Calculations on V5Ir [Cmmm] with r²SCAN yield a unit-cell parameter a of 4.302 Å, a b lattice parameter of 12.53 Å, a unit-cell parameter c of 2.958 Å, a mass per unit volume of 9.308 g/cm^3, a mean nearest-neighbour distance of 2.543 Å and a minimum distance from Ir to its nearest neighbors of 2.600 Å.
Calculations on Gd6CoPt7 [R-3, no. 148] with PBE+U yield a unit-cell parameter a of 13.37 Å and a unit-cell parameter c of 5.758 Å.
With PBEsol, we obtain for Co3N [P6322] a unit-cell parameter a of 4.464 Å, a unit-cell parameter c of 4.276 Å, a mass per unit volume of 8.587 g/cm^3 and a mean nearest-neighbour distance of 1.847 Å. As measured, Co3N (hexagonal close-packed) has a density of 7.92 g/cm³.
Calculations on VFe4AlSi2 [R3m, no. 160] (under uniaxial strain of -1.6% in the [0001] direction) with r²SCAN yield a unit-cell parameter a of 3.941 Å, a unit-cell parameter c of 37.96 Å, a mass per unit volume of 6.976 g/cm^3, a mean nearest-neighbour distance of 2.332 Å, a minimum distance from Fe to its nearest neighbors of 2.284 Å and a maximum distance from Fe to its first-shell neighbors of 2.827 Å.